Calculated properties

[rev-vdW-DF2] (101) surface of α-cristobalite SiO2 with 4.9 Q³ silanols/nm², band of the Mo-O stretch of O bonded to Mo and Si (mixed with the Si-O stretch of O bonded to Mo and Si; one mode per cell) at the reacting site before the step O-MoCl4* + NH3 → O-MoCl3(NH2)* + HCl (earlier: MoCl5 binds at O-H and loses Cl as HCl), lateral cell size 1.6 nm² (remark: not checked against measurements): infrared intensity I_⊥ (per cell, field perpendicular to the surface plane) = 350 km/mol
[transition-state theory on rev-vdW-DF2//r2SCAN+rVV10] clean (111) surface of copper, reaction Hf(NMe2)4 → Hf(NMe2)3* + NMe2* (Hf(NMe2)4 = tetrakis(dimethylamido)hafnium) at a full inhibitor layer of acetic acid (bound by AcOH → C2H3O2* + ½ H2; 6.7 per nm²), less one molecule per cell,, surface cell area 1.48 nm², p = 10 Pa (remark: not checked against measurements; the inhibitors move aside, over an unknown barrier; with estimated vibrations): log10 of the rate constant from the adsorbed state in s⁻¹ at 250 °C = 1.5
[HSE06 hybrid DFT] monoclinic hafnia, complex formed by a titanium-on-hafnium substitution and the oxygen vacancy (Ti_{Hf}–V_{O}), charge 0, spin 1, on the O site with 3 Hf at a mean 2.08 Å, about C1 symmetry, nucleus: Hf with 6 O at 2.01 to 2.24 Å, 3.35 Å from the atom with the most spin (remark: hardly checked against measurements for such a metal; the isotropic part lacks core polarization): principal component of A(¹⁷⁷Hf) with the smallest absolute value = 20.2 MHz, ¹⁷⁷Hf A-tensor eigenvalue of intermediate magnitude = 22.2 MHz, hafnium-177 hyperfine interaction tensor eigenvalue farthest from zero = 33.5 MHz
[r2SCAN meta-GGA] Al adatom on Al/Nb-terminated D022 Al3Nb(112), bulk-terminated surface (remark: not checked against measurements; uses lower magnetic states in which it wasn't relaxed): Vineyard attempt frequency across [11-1] = 3.7 THz, modulus of the imaginary normal-mode frequency at the saddle-point configuration, across [11-1] = 2.5 THz
[ωB97X-D3(BJ)] gas-phase reaction WCl5 + Si(OH)2(OSiH3)2 → W(OSi(OH)(OSiH3)2)Cl4 + HCl, second reactant: a molecular model of a geminal silanol; surface modeled: silica: molar activation entropy from infinitely separated reactants along the doublet reaction path at 1 bar and 298 K = -205.8 J/(mol K), ZPE correction to the doublet barrier height measured from the isolated reactants = -7.4 kJ/mol
[ωB97M-V//ωB97X-D3(BJ)] the gas-phase dissociation Ge(CH2Ph)Cl3⁺ → Ge(CH2Ph)Cl2⁺ + Cl (remark: not checked against measurements): D(0 K) = 2.58 eV
[ωB97M-V//ωB97X-D3(BJ)] gas-phase dissociation Ni(CO)2(CNMe)⁻ → Ni(CO)(CNMe)⁻ + CO, CNMe: methyl isocyanide (remark: not checked against measurements; the double hybrid and the other functionals disagree): D(0 K) = 1.35 eV
[RPBE//rev-vdW-DF2] the reaction MoO2NCl* + H* → MoO2N* + HCl* on Mo/N-terminated β-Mo2N(001) (remark: this method puts whole depositions too far uphill): reaction energy relative to isolated adsorbed species, without coadsorbate interactions = 1.67 eV